Formula & Space group & Case & Theory & Mean density of states in a window of roughly ±0.4 eV centred on E$_F$ [states/eV per atom] \\
\hline
CaPd$_2$Ge$_2$ (calcium palladium germanide) & #139 & Ga incorporated on the Ge sublattice, 25% Ga substitution & DFT (PBE) & 0.520 \\